DFT results

formula, symmetry, theory, number of electrons in occupied 5p states per Cs atom, Cs 5p-band center vs. VBM (occupied states) [eV], number of electrons in occupied 4d states per Y atom, Y 4d-band center vs. VBM (occupied states) [eV], number of electrons in occupied 2p states per B atom, B 2p-band center vs. VBM (occupied states) [eV]
CsYB₄H₁₆, I4₁/a, DFT-r2SCAN, 6.0, -5.46, 1.6, -1.81, 2.7, -0.81